compound  symmetry  case  functional  remark  formation energy [eV]
Al₂GaInN₄  Cm  neutral Al-on-Ga antisite defect, 32-atom simulation cell, with respect to the elemental phases  r2SCAN  doubtful: it includes the strain energy of another functional's geometry  -2.02